First-principles data

full-Heusler LuPd2Sn, +2.25% [001]/[110] shear strain by DFT-r2SCAN -> average nearest-neighbor distance ⟨d_NN⟩ 2.844 Å, shortest center-to-vertex distance in the Sn coordination polyhedron 2.832 Å, maximum first-shell bond length around tin 2.948 Å
fergusonite LuNbO4 [C2/c], +2.4% uniaxial strain along [100], other dimensions held by DFT-r2SCAN -> average nearest-neighbor distance ⟨d_NN⟩ 1.952 Å, shortest center-to-vertex distance in the Lu coordination polyhedron 2.308 Å, maximum first-shell bond length around lutetium 2.375 Å
cubic SrHe2TiF6 [Fm-3m, #225], at the lattice parameters of CaHe2TiF6 by DFT-r2SCAN -> average nearest-neighbor distance ⟨d_NN⟩ 2.100 Å, average of the 6 shortest interatomic distances from the Sr site 2.288 Å
cubic CsK2As [Fm-3m, #225], at the lattice parameters of CsK2Sb by DFT-r2SCAN -> average nearest-neighbor distance ⟨d_NN⟩ 3.744 Å, average of the 8 shortest interatomic distances from the As site 3.744 Å